DFT results

At the PBEsol on rescaled r2SCAN geometries level, O bound to the V vacancy in vanadium disilicide (space group P6$_2$22) (remark: not checked against measurements) shows a log10 of the vacancies per host atom needed to trap half of the O (100 °C) of -25.2, a log10 of the vacancies per host atom needed to trap half of the O (400 °C) of -14.2 and a log10 of the vacancies per host atom needed to trap half of the O (800 °C) of -9.1.